Computed values

Within HSE06, InLiSSe [I2₁2₁2₁, No. 24] (-3% uniaxial strain along [100]) is found to have a theoretical band gap of 2.83 eV. VHfTa₂N₄ [P4mm, No. 99] (on the lattice of Ta2NbVN4) was studied in r2SCAN+rVV10, where its theoretical band gap equals 0.00 eV. Within LDA, NiCuSn [I4/mmm] is found to have a theoretical band gap of 0.00 eV. Bi₂SO₆ [Ccce, No. 68] was studied in DD-RSH-CAM+SOC, where its theoretical band gap equals 3.91 eV.